According to HSE06 on r²SCAN+rVV10 geometries, a free-standing (100) slab of polar orthorhombic (Pca21) Hf₀.₅Zr₀.₅O₂ with 6 cation layers (polar axis along c, alternating Hf and Zr planes, 2 H₂O adsorbed per 26 Å² surface cell on each side) (remark: not checked against measurements; sensitive to the arrangement of H) has a vacuum level offset ΔE_vac (positive polar face minus negative polar face) of -0.37 eV.
According to PBEsol on r²SCAN+rVV10 geometries, a free-standing (001) slab of polar orthorhombic (Pca21) ZrO₂ with 2 cation layers (polar axis ∥ c, double-sided H₂O adsorption at 2 per 27 Å² per face) (remark: not checked against measurements; it may have no barrier to the lower form; sensitive to the arrangement of H; only metastable) has a vacuum level offset ΔE_vac (positive polar face minus negative polar face) of -0.20 eV.